Calculated properties

When missing O atom with N added, near the boundary of amorphous ZrO2 on amorphous SiO2 (a-ZrO2 side of interface 1, d = 0.3 Å) is calculated with r2SCAN (remark: one site in one model; the glass itself may hold the carrier; the same calculation in HSE06 missed its lab check), the Fermi level above the amorphous ZrO2 VBM at which charge states +1 and -1 have equal formation energy is 0.92 eV.

When complex of one oxygen vacancy and 2 hydrogen atoms near the a-ZrO2/a-Al2O3 interface (a-Al2O3 side of interface 1, d = 0.1 Å) is calculated with HISS (remark: one site in one model; one charge is only metastable; the glass itself may hold the carrier; the passivant doesn't stay bonded at the defect; includes a wider rearrangement of the stack; the same calculation in HSE06 missed its lab check), the Fermi level above the amorphous ZrO2 VBM at which charge states +4 and +3 have equal formation energy is 6.56 eV.